First-principles data

* α-cristobalite SiO2(101) with OSiMe3 and OH coverages of 2.4 and 2.4 nm⁻², surface O atom (bonded to H and Si, and to Si of the adsorbate; 3.3 Å below the adsorbate-free surface's top heavy atom) beside intact adsorbed SiCl2, surface coverage 0.61 nm⁻²: HSE06 ΔSCF on r²SCAN+rVV10 geometries (remark: its lab check passed, but had no case like this; one of several forms of this termination; at best metastable, as a reacted form is lower) O 1s BE (vs. E_vac of the adsorbate-free surface, one-point calibration to experiment) 538.90 eV, ΔBE(O 1s) vs. the substrate peak 1.67 eV